PBEsol on rescaled r2SCAN geometries predicts that a freestanding 1.26-nm-diameter nanowire oriented along the [111] direction of titanium mononitride (TiN) (space group #225) (96-atom Ti48N48 repeat unit) has a largest atomic moment, m_max of 0.17 Bohr magnetons, a min. on-site moment μ_min (negative if antiparallel to μ_max) of -0.02 Bohr magnetons and a signed sum of atomic magnetic moments in the 96-atom cell of 2.53 Bohr magnetons.

RPBE on rescaled r2SCAN geometries predicts that a freestanding 0.43-nm-diameter nanowire oriented along the [001] direction of titanium disilicide (TiSi2) (space group #70) (axes chosen so that a < b < c, 9-atom Ti3Si6 repeat unit) (remark: partly reconstructed from the ideal cut) has a largest atomic moment, m_max of 0.72 Bohr magnetons, a min. on-site moment μ_min (negative if antiparallel to μ_max) of -0.02 Bohr magnetons and a signed sum of atomic magnetic moments in the 9-atom cell of 1.48 Bohr magnetons.

r2SCAN gives cleavage fracture on (311) planes in carbon (C) (space group #227) (cleaved between atomic layers spaced 0.80 Å apart) a largest magnetic moment on any atom after rigid separation by 1.4 Å of 0.37 Bohr magnetons, a largest magnetic moment on any atom after rigid separation by 1.9 Å of 0.38 Bohr magnetons, a largest magnetic moment on any atom after rigid separation by 2.6 Å of 0.37 Bohr magnetons, a largest magnetic moment on any atom after rigid separation by 3.6 Å of 0.37 Bohr magnetons and a largest local moment μ_max in the unrelaxed, widely separated halves of 0.37 Bohr magnetons.

PBEsol on rescaled r2SCAN geometries predicts that a freestanding 0.65-nm-diameter nanowire oriented along the [110] direction of ditantalum silicide (Ta2Si) (space group #140) (18-atom Ta12Si6 repeat unit) has a largest atomic moment, m_max of 0.17 Bohr magnetons, a min. on-site moment μ_min (negative if antiparallel to μ_max) of -0.17 Bohr magnetons and a signed sum of atomic magnetic moments in the 18-atom cell of 0.00 Bohr magnetons.

PBEsol predicts that cleavage fracture on (001) planes in FeNi (space group #123) (L10-ordered, one face Ni-terminated and the other Fe-terminated, cut across a 1.77 Å interplanar gap) has a largest magnetic moment on any atom after rigid separation by 1.4 Å of 2.77 Bohr magnetons, a largest magnetic moment on any atom after rigid separation by 1.9 Å of 2.76 Bohr magnetons, a largest magnetic moment on any atom after rigid separation by 2.6 Å of 2.74 Bohr magnetons, a largest magnetic moment on any atom after rigid separation by 3.6 Å of 2.73 Bohr magnetons and a largest local moment μ_max in the unrelaxed, widely separated halves of 2.72 Bohr magnetons.

r2SCAN predicts that cleavage through a sheet of interstitial Fe in the (111) plane of Si (space group Fd-3m) (1.95 Fe per nm² or 1 per 4 primitive cells of the plane, neutral cell, cut between atomic planes 2.36 Å apart) has a largest magnetic moment on any atom after rigid separation by 0.25 Å of 2.05 Bohr magnetons, a largest magnetic moment on any atom after rigid separation by 0.45 Å of 2.16 Bohr magnetons, a largest magnetic moment on any atom after rigid separation by 0.53 Å of 2.21 Bohr magnetons, a largest magnetic moment on any atom after rigid separation by 0.65 Å of 2.29 Bohr magnetons, a largest magnetic moment on any atom after rigid separation by 0.9 Å of 2.48 Bohr magnetons and a largest magnetic moment on any atom after rigid separation by 1.4 Å of 2.86 Bohr magnetons.

r2SCAN predicts that a freestanding 0.63-nm-diameter nanowire oriented along the [100] direction of Ru2Al3 (space group #139) (7-atom Al4Ru3 repeat unit) (remark: magnetic here, unlike the bulk, perhaps spuriously; its moments gain little, and may vanish with more k-points) has a largest atomic moment, m_max of 0.12 Bohr magnetons, a min. on-site moment μ_min (negative if antiparallel to μ_max) of 0.00 Bohr magnetons and a signed sum of atomic magnetic moments in the 7-atom cell of 0.41 Bohr magnetons.

r2SCAN predicts that a freestanding (112) thin film (t = 1.83 nm) of titanium trialuminide (Al3Ti) (space group #139) (D022-type, 8 atomic planes) (remark: magnetic here, unlike the bulk, perhaps spuriously; functionals differ widely on its moments) has a largest atomic moment, m_max of 0.50 Bohr magnetons, a min. on-site moment μ_min (negative if antiparallel to μ_max) of -0.03 Bohr magnetons and a signed sum of atomic magnetic moments in the 32-atom cell of 0.88 Bohr magnetons.

r2SCAN predicts that cleavage fracture on a (111) plane decorated with Ti_Rh substitutional defects in metallic rhodium (Rh) (space group #225) (Ti coverage 4.0 atoms nm⁻² or 1 per 4 primitive 1×1 cells, no net cell charge, cleavage through a 2.19 Å interlayer gap) (remark: r2SCAN probably overstates the clean faces' magnetism) has a largest magnetic moment on any atom after rigid separation by 2.2 Å of 0.50 Bohr magnetons and a largest local moment μ_max in the unrelaxed, widely separated halves of 0.49 Bohr magnetons.

RPBE on rescaled r2SCAN geometries gives a freestanding (0001) thin film (t = 0.72 nm) of tantalum mononitride (TaN) (space group #187) (5-atomic-layer slab, Ta termination on both surfaces, ordered H overlayer adsorbed on the upper one at a coverage of 6.7 atoms/nm²) (remark: functionals differ widely on its moments) a largest atomic moment, m_max of 0.00 Bohr magnetons.

r2SCAN gives cleavage fracture on (111) planes in aluminum nitride (AlN) (space group #216) (complementary Al- and N-terminated surfaces, initial interplanar distance 1.89 Å at the cleavage plane) (remark: may depend on the slab's thickness) a largest local moment μ_max in the unrelaxed, widely separated halves of 0.47 Bohr magnetons.

r2SCAN gives a freestanding (112) thin film (t = 1.75 nm) of niobium phosphide (NbP) (space group #109) (asymmetric slab of 16 atomic layers, Nb-terminated top surface) (remark: magnetic here, unlike the bulk, perhaps spuriously; functionals differ widely on its moments) a largest atomic moment, m_max of 0.66 Bohr magnetons, a min. on-site moment μ_min (negative if antiparallel to μ_max) of -0.03 Bohr magnetons and a signed sum of atomic magnetic moments in the 32-atom cell of 1.16 Bohr magnetons.

RPBE on rescaled r2SCAN geometries predicts that a freestanding (0001) thin film (t = 0.23 nm) of titanium (Ti) (space group #194) (1-atom-thick layer) has a largest atomic moment, m_max of 1.45 Bohr magnetons and a signed sum of atomic magnetic moments in the 1-atom cell of 1.45 Bohr magnetons.

PBEsol on rescaled r2SCAN geometries gives a free-standing 1.75 nm thick (100) film of CoSi (space group P213) (32 atomic layers, both faces Co/Si-terminated and cut 0.87 Å above the next Co/Si layer, with 5.2 O atoms/nm² adsorbed in an ordered layer on the top face) a largest atomic moment, m_max of 0.55 Bohr magnetons, a min. on-site moment μ_min (negative if antiparallel to μ_max) of -0.01 Bohr magnetons and a signed sum of atomic magnetic moments in the 33-atom cell of 0.90 Bohr magnetons.

RPBE on rescaled r2SCAN geometries predicts that a freestanding 1.57-nm-diameter nanowire oriented along the [110] direction of tantalum phosphide (TaP) (space group #109) (58-atom Ta29P29 repeat unit) (remark: partly reconstructed from the ideal cut) has a largest atomic moment, m_max of 0.47 Bohr magnetons, a min. on-site moment μ_min (negative if antiparallel to μ_max) of -0.02 Bohr magnetons and a signed sum of atomic magnetic moments in the 58-atom cell of 1.61 Bohr magnetons.

r2SCAN predicts that cleavage on the (211) plane of SrO (space group Fm-3m) (cut between atomic planes 1.05 Å apart, with Sr and O outermost on both sides) has a largest magnetic moment on any atom after rigid separation by 3.6 Å of 0.14 Bohr magnetons and a largest local moment μ_max in the unrelaxed, widely separated halves of 0.38 Bohr magnetons.

PBEsol on rescaled r2SCAN geometries gives a freestanding 0.58-nm-diameter nanowire oriented along the [100] direction of hafnium disilicide (HfSi2) (space group #63) (6-atom Hf2Si4 repeat unit) a largest atomic moment, m_max of 0.12 Bohr magnetons, a min. on-site moment μ_min (negative if antiparallel to μ_max) of 0.01 Bohr magnetons and a signed sum of atomic magnetic moments in the 6-atom cell of 0.38 Bohr magnetons.

PBEsol on rescaled r2SCAN geometries gives a freestanding 0.74-nm-diameter nanowire oriented along the [111] direction of Mo3Al (space group #223) (24-atom Al6Mo18 repeat unit) (remark: functionals differ widely on its moments) a largest atomic moment, m_max of 0.00 Bohr magnetons.

PBEsol predicts that a freestanding (110) thin film (t = 0.73 nm) of nickel (Ni) (space group #225) (thickness of 6 atomic planes) has a largest atomic moment, m_max of 0.75 Bohr magnetons, a min. on-site moment μ_min (negative if antiparallel to μ_max) of 0.62 Bohr magnetons and a signed sum of atomic magnetic moments in the 6-atom cell of 4.00 Bohr magnetons.

RPBE on rescaled PBEsol geometries predicts that a freestanding 1.27-nm-diameter nanowire oriented along the [110] direction of cobalt (Co) (space group #225) (30 atoms per period) has a largest atomic moment, m_max of 1.85 Bohr magnetons, a min. on-site moment μ_min (negative if antiparallel to μ_max) of 1.63 Bohr magnetons and a signed sum of atomic magnetic moments in the 30-atom cell of 52.14 Bohr magnetons.

r2SCAN gives a free-standing 1.36 nm diameter [110] nanowire of Al3Zr (space group I4/mmm) (D023 structure, 48 atoms per repeat, as Al36Zr12) (remark: magnetic here, unlike the bulk, perhaps spuriously; functionals differ widely on its moments; its moments gain little, and may vanish with more k-points) a largest atomic moment, m_max of 0.37 Bohr magnetons, a min. on-site moment μ_min (negative if antiparallel to μ_max) of -0.10 Bohr magnetons and a signed sum of atomic magnetic moments in the 48-atom cell of 1.12 Bohr magnetons.

RPBE on rescaled r2SCAN geometries predicts that a free-standing 1.86 nm diameter [100] nanowire of TaAs (space group I41md) (54 atoms per repeat, as Ta27As27) (remark: partly reconstructed from the ideal cut) has a largest atomic moment, m_max of 0.52 Bohr magnetons, a min. on-site moment μ_min (negative if antiparallel to μ_max) of -0.04 Bohr magnetons and a signed sum of atomic magnetic moments in the 54-atom cell of 1.06 Bohr magnetons.

r2SCAN gives cleavage fracture on (111) planes in lead sulphide (PbS) (space group #225) (complementary Pb- and S-terminated surfaces, initial interplanar distance 1.73 Å at the cleavage plane) (remark: may depend on the slab's thickness) a largest local moment μ_max in the unrelaxed, widely separated halves of 0.22 Bohr magnetons.